1. CdZnO2 (No. 115), +2.4% (001) biaxial strain: LDA+U (remark: doubtful: so small a gap may close between the k-points) computed E_gap 0.09 eV
2. zinc-blende CdS (F-43m): PW91 (remark: doubtful: it includes the strain energy of another functional's geometry) energy difference ΔE with respect to the wurtzite phase 1.24 meV per atom
3. ScAlO3 (No. 221): PW91 computed E_gap 1.50 eV
4. beta-NbRu: PBEsol (remark: doubtful: the cell is unstable against strain in DFT) single-crystal elastic constant C11 161.2 GPa, single-crystal elastic constant C12 304.4 GPa, single-crystal elastic constant C44 79.22 GPa
5. Er5Co3B (P63/mcm): PBE a-axis length 8.057 Å, c-axis length 6.316 Å
6. AgAlSSe (No. 160), -1.5% (0001) biaxial strain: r²SCAN+D3(BJ) lowest optical phonon frequency at Γ (imaginary shown as negative) 39.60 1/cm
7. Hf5Al2C3 (No. 166): SevenNet-0 (machine-learned potential) (remark: without LO-TO splitting) maximum zone-center phonon frequency (no LO-TO splitting) 587 1/cm
8. NbP (I41md): RPBE ΔHf -1.00 eV/atom
9. cubic CsSnBr3 (No. 221), +2.4% equibiaxial strain in (111), other strain components zero: GLLB-SC computed E_gap 1.07 eV
10. SiNb3C2N2 (No. 187): PBE cell volume per atom 10.6 Å³ per atom
11. ScGaBN3 (No. 164): LAK computed minimum direct band gap 1.080 eV
12. GeSi5N8 (Pm), -1.5% biaxial strain in the (001) plane: GFN1-xTB (tight binding) cell volume per atom 11.4 Å³ per atom